DFT results

rVV10 run on CuC4N2H4Cl2 in C2/m, P = 1.5 GPa (remark: without LO-TO splitting) finished: highest-frequency Γ mode without LO–TO splitting = 3152 cm-1
GW (G0W0@PBE) run on elpasolite AlLiK2H6, P = 4.5 GPa finished: calculated min. direct gap = 5.500 eV
WC run on Cs2ScCl5 (cesium scandium chloride) in P4/mmm finished: E_form = -2.34 eV/atom
r2SCAN0 run on wolframite-type ScTaO4 in P2/c finished: calculated band gap E_g = 6.95 eV
MACE-MPA-0 (machine-learned potential) run on La2PtSe (lanthanum platinum selenide) in P4/mmm finished: frequency of the lowest Γ-point optical mode (negative values denote imaginary frequencies) = 53.30 cm-1
DFT-PBEsol run on ordered Cd0.25Zn0.75Te in R3m finished: volume per atom = 29.4 Å³ per atom
PET-OMAD-S (machine-learned potential) run on La3BiAs2 in Immm (remark: without LO-TO splitting) finished: highest-frequency Γ mode without LO–TO splitting = 137 cm-1
SCAN run on NbPt2Cu intermetallic in Pmmm (remark: doubtful: it includes the strain energy of another functional's geometry) finished: E_form = -0.64 eV/atom
DFT-r2SCAN run on Sc2RuAgC (scandium ruthenium silver carbide) in P4/mmm finished: E_form = -0.49 eV/atom
DFT-r2SCAN run on ordered Ga0.2Al0.8As0.8Sb0.2 in Imm2, in the InAl4As4Sb lattice finished: calculated min. direct gap = 1.340 eV
DFT-HSE06 run on ordered CdS0.5Te0.5 in Pmn2_1, P = 1 GPa finished: frequency of the lowest Γ-point optical mode (negative values denote imaginary frequencies) = 33.78 cm-1
SOGGA11 run on BaTiP2O8 in P-3m1 finished: calculated band gap E_g = 2.40 eV [measured: BaTiP2O8 (phase not stated): band gap 3.8 eV (298 K)]
mBEEF run on CaMg2P2O8 in P-3 (remark: doubtful) finished: directionally averaged hole effective mass (harmonic mean) = 4.547 mₑ
DFT-HSE06 run on ordered Sn0.375Si0.125Ge0.5 in Amm2, -0.5% biaxial strain parallel to (100) finished: volume per atom = 26.7 Å³ per atom
DFT-PBEsol run on CaFI in P4/nmm (remark: without LO-TO splitting) finished: highest-frequency Γ mode without LO–TO splitting = 331 cm-1
HSE06+D3(BJ) run on TlHS in P-1 finished: volume per atom = 22.1 Å³ per atom
DFT-HSE06 run on ordered LiSn0.5Ge0.5Se1.5S0.5 in Cm, +1.6% biaxial strain parallel to (100) finished: calculated band gap E_g = 2.23 eV
r2SCAN+D3(BJ) run on TlCl2Br in Cm, P = 4.5 GPa finished: frequency of the lowest Γ-point optical mode (negative values denote imaginary frequencies) = 32.92 cm-1
SOGGA run on BSi2As in I-42d, +0.75% biaxial strain parallel to (001) finished: frequency of the lowest Γ-point optical mode (negative values denote imaginary frequencies) = 139.4 cm-1
PET-OMAD-S+D3(BJ) (machine-learned potential) run on ordered Mg0.5Hg0.5S in R3m, P = 3 GPa finished: volume per atom = 22.1 Å³ per atom
DFT-r2SCAN run on Mg2SiO4 in I-42d, at 1.5 GPa finished: lattice parameter along the a axis = 6.905 Å, cell parameter along the c axis = 6.343 Å, ρ = 3.090 g/cm³, mean distance to the closest neighbouring atom = 1.730 Å, distance from oxygen to the closest atom in its first coordination shell = 1.633 Å, maximum first-shell O–neighbour separation r_max = 1.633 Å [measured: Mg2SiO4 (olivine, Pnma) at ambient pressure: density 3.22 g/cm³]
DFT-PBEsol run on PtZn2Cu4 intermetallic in I4/mmm finished: volume per atom = 13.7 Å³ per atom
DFT-HSE06 run on ordered In0.25Ga0.75P0.75As0.25 in Amm2 finished: volume per atom = 22.3 Å³ per atom
DFT-r2SCAN run on NbV2B6 (niobium vanadium boride) in P6/mmm finished: electrical resistivity at 300 K = 12.0 μΩ-cm